Formula	Symmetry	Case	Method	Remark	Frequency of the lowest phonon-scattering resonance, sharp or broad, determined from scattering phase shifts [THz]
4H-silicon carbide	P6_3mc, No. 186	silver substitutional on silicon, polytype 4H, Si h-site, defect charge -1, spin 2S = 2	PBEsol (partly with r2SCAN force constants) + T-matrix	not checked against measurements; the defect's scattering is probably a little low; a charged defect's resonance can depend on the cell's size; leaves out scattering by the defect's spin or reorientation; rough, as its electronic state depends on the k-points; the force constants are rough; sensitive to a small gap between the defect's levels	3.2